{"compound": "TiCrMn", "space_group": "I4mm", "method": "HSE06 hybrid DFT", "calculated bandgap energy [eV]": 0.00}